DFT results

Calculations on a nitrogen dopant on an oxygen site (NO) in tetragonal Ba2MgSi2O7 in No. 113 (on the 2c site with fractional coordinates (0, 0.5, 0.86)) with HSE06 yield a transition level ε(1+/0) measured from the VBM of 0.90 eV, a transition level ε(1+/0) measured down from the CBM of 5.37 eV, a transition level ε(0/1-) measured from the VBM of 2.55 eV and a transition level ε(0/1-) measured down from the CBM of 3.72 eV.